formula & space group & functional & width of the energy range where the principal components of Re ε differ in sign [eV] & interband ε$_2$ averaged over 800–2500 nm \\
\hline
La$_2$Rh$_4$Ge$_3$Bi & P$\bar{4}$m2 & r2SCAN & 0.00 & 35 \\
CaRh$_2$Ga$_2$ & I4/mmm & r2SCAN & 0.00 & 39 \\
SrCa$_8$Pd$_6$ & R$\bar{3}$ & r2SCAN & 0.00 & 36 \\
YScNi2Al & Imm2 & r2SCAN & 0.00 & 34 \\
CuAgZn5 & P4/mmm & r2SCAN & 0.00 & 17 \\
YZrFe4Si4 & P4/mmm & r2SCAN & 0.00 & 32 \\
Ca$_2$AgZn$_7$ & P$\bar{4}$m2 & r2SCAN & 0.00 & 34 \\
Mg$_3$Rh$_3$Zn & Cmmm & r2SCAN & 0.00 & 19 \\